Simulation summary

WC gives a neutral V_Lu center in Sr₂LuNbO₆ (P2₁/c, no. 14) (40-atom supercell, elemental reference states) (remark: doubtful: it includes the strain energy of another functional's geometry) an E_f of 13.43 eV. PBEsol gives a neutral Mg-on-Hg antisite in MgHgS2 (R-3m) (28-atom cell, from the pure elements) an E_f of -0.89 eV.